Calculated properties

r2SCAN+U predicts that NiCuBa3O5 in Pmmn, #59 has a theoretical density of 6.31 g/cc and an energy relative to the most stable decomposition products of 11 meV atom⁻¹.
r2SCAN+rVV10 gives VRbI3 in P63/mmc, #194 a theoretical density of 4.65 g/cc, an energy relative to the most stable decomposition products of 1 meV atom⁻¹ and a cohesive energy (E_coh) of 3.22 eV per atom.
r²SCAN predicts that CuLiS in F-43m, #216 has a theoretical density of 4.02 g/cc, an energy relative to the most stable decomposition products of 28 meV atom⁻¹ and a cohesive energy (E_coh) of 3.64 eV per atom.
PBE predicts that Sn4ZnCs2 in C2, #5 has a theoretical density of 4.00 g/cc and a cohesive energy (E_coh) of 2.37 eV per atom.
r2SCAN+rVV10 gives Hg4Au3Ag5P8 in P2/m, #10 a theoretical density of 8.58 g/cc, an energy relative to the most stable decomposition products of 14 meV atom⁻¹ and a cohesive energy (E_coh) of 3.00 eV per atom.
r2SCAN+U predicts that VCr2O7 in P21, #4 has a theoretical density of 2.96 g/cc and an energy relative to the most stable decomposition products of 49 meV atom⁻¹.
r2SCAN+U gives CsCoF6 in C2/m a theoretical density of 3.68 g/cc and an energy relative to the most stable decomposition products of -28 meV atom⁻¹.
r2SCAN+rVV10 gives NbRb4SbCl12 in P4/mmm, #123 a theoretical density of 3.18 g/cc, an energy relative to the most stable decomposition products of 3 meV atom⁻¹ and a cohesive energy (E_coh) of 3.43 eV per atom.
r²SCAN gives Cr2Mn3O8 in P-1, #2 a theoretical density of 4.72 g/cc, a cohesive energy (E_coh) of 5.13 eV per atom and a DOS at the Fermi level of 0.231 per eV per atom.
r²SCAN gives LuTiTaO6 in Pna21 a theoretical density of 8.04 g/cc, an energy relative to the most stable decomposition products of -4 meV atom⁻¹ and a cohesive energy (E_coh) of 7.24 eV per atom.
PBE predicts that Pt3Ta in Pm-3m, #221 has a theoretical density of 19.90 g/cc, a cohesive energy (E_coh) of 6.73 eV per atom and a DOS at the Fermi level of 1.40 per eV per atom.
r²SCAN predicts that CoGeF6 in R-3, #148 has a theoretical density of 4.31 g/cc, an energy relative to the most stable decomposition products of -96 meV atom⁻¹ and a cohesive energy (E_coh) of 4.25 eV per atom.